Computed values

compound, space group, system, theory, remark, result
amorphous indium gallium oxide with an atomic In:Ga ratio of 1:5, -, "Ga atom (bonded to 5 O at 1.84 to 2.28 Å), defect-free, quenched sample 7", LAK on r2SCAN geometries, such values missed their lab check; a learned potential made the glass, quadrupole coupling C_Q of ⁷¹Ga -25.6 MHz
a single Cu adatom at an A step (with a square microfacet) of Ag(111), -, -, r2SCAN+rVV10, this method missed its lab check on barriers, "hopping barrier on the upper terrace 0.083 eV; hopping barrier along the step's foot 0.403 eV; barrier for descending the step by a hop, from its upper edge 0.515 eV; Ehrlich-Schwoebel barrier by a hop (descent saddle less terrace saddle) 0.440 eV; barrier for descending the step by exchange, from its upper edge 0.244 eV; Ehrlich-Schwoebel barrier by exchange (descent saddle less terrace saddle) 0.168 eV"
hydroxylated wurtzite-phase ZnO(10-10) carrying 3.0 terminal and 3.0 bridging OH with 3.0 co-adsorbed H2O per nm², -, "N atom (in C9H24HfN3; bonded to 2 C and Hf; one of 3 alike) of the adsorbed product of the step O-H* + Hf(NEtMe)4 → O-Hf(NEtMe)3* + HNEtMe, coverage 0.75 per nm²", PBEsol ΔSCF on r2SCAN+rVV10 geometries, not checked against measurements; the product may have lower forms, core-level N 1s binding-energy shift (relative to N bonded to 2 C and Hf in gaseous Hf(NEtMe)4) -1.03 eV
gas-phase protolysis Sc(Me-amd)3 + N2H4 → Sc(Me-amd)2(NH2NH) + HMe-amd, -, "HMe-amd: N,N'-dimethylacetamidine, Me-amd: N,N'-dimethylacetamidinate", ωB97X-D3(BJ), -, reaction entropy at 298 K and 1 bar 43.5 J/(mol K); zero-point contribution to the reaction enthalpy -0.7 kJ/mol
amorphous indium gallium oxide with an atomic In:Ga ratio of 3:1, -, "In atom (bonded to 5 O; to 6 O without the defect; 2.40 Å from the defect) at an O vacancy (charge +2; the missing O was bonded to 4 In; nearest metals In at 2.1 Å, In at 2.2 Å, In at 2.4 Å, In at 2.6 Å and In at 3.5 Å)", HSE06 on r2SCAN geometries, "such values missed their lab check, which had only other elements; a learned potential made the glass; the structure isn't a minimum in HSE06", quadrupole coupling C_Q of ¹¹⁵In -160 MHz
O at the symmetric Σ9 (114)[1-10] tilt GB in W (bcc), -, 1.17 solute atoms per nm², r²SCAN, this method missed its lab check, segregation energy from its most stable site in bulk W (negative if bound) (most stable site) -3.14 eV
CO2 adsorbate on Si(111) with a complete Si–Cl termination layer, -, "coverage 0.87 per nm², intact", r2SCAN+rVV10, -, deformation energy of the surface 0.00 eV; deformation energy of the adsorbate 0.00 eV; interaction energy of the deformed adsorbate and surface -0.15 eV; nonlocal dispersion term of the adsorption energy -0.10 eV; zero-point energy change on adsorption 0.01 eV; highest harmonic wavenumber of the adsorbate 2407 cm-1
α-AlF3(01-12) with one extra AlF3 formula unit, -, "ligand transfer F* + BCl3 → Cl* + BFCl2, which hands Cl to the added Al atom (originally bonded to 5 F; already with 1 Cl in place of as many F), 1.92 nm² cell", rev-vdW-DF2//r2SCAN+rVV10, not checked against measurements, "adsorption energy before reaction (negative if bound) -0.84 eV; reaction energy (from the separated reactants to the separated products) -0.05 eV; reaction energy (from the separated reactants to the adsorbed products, before desorption) -0.54 eV; desorption energy of the gaseous product 0.49 eV"
reaction SiH3CH3* → CH3* + SiH3* on Si-terminated tetragonal WSi2(112) precovered with 4.8 CH3 per nm², -, 1.24 nm² cell, optB88-vdW//rev-vdW-DF2, not checked against measurements, reaction energy (each species adsorbed separately) 0.82 eV
CH3CCH3 adsorbed on tetragonal MoSi2(110) with mixed Mo/Si termination, -, -, rev-vdW-DF2, -, net Bader charge on the adsorbate -1.18 e; work function change on adsorption (one adsorbate per 1.25 nm²) -0.45 eV; highest harmonic wavenumber of the adsorbate 2960 cm-1
wurtzite AlN, P63mc, "Y on Al's site next to a vacancy of N, charge -2, spin 1/2, about Cs symmetry, nucleus: N with 4 Al at 1.88 to 1.90 Å, 6.43 Å from the atom with the most spin, mean of 2 alike", HSE, -, net p spin on the atom (in its PAW sphere) 0.002 electrons
CoCl2(10-14) plus one CoCl2 unit, -, "added Co atom (originally bonded to 4 Cl) carrying 1 Br (the surface has 1 Cl fewer), 1.49 nm² cell", r2SCAN+rVV10, -, Bader charge of the Co atom 1.10 e; outward displacement of the Co atom 0.02 Å; length of the Co atom's shortest bond to the surface 2.26 Å; number of the Co atom's remaining bonds to the surface 3